formula, symmetry, theory, remark, BaGeO3–BaSnO3 mixing energy (P212121 endmembers as reference) [meV atom⁻¹]
Ba4Sn3GeO12, P1, DFT-PBEsol, doubtful: the cell and its end members may not have kept one structure, 7.714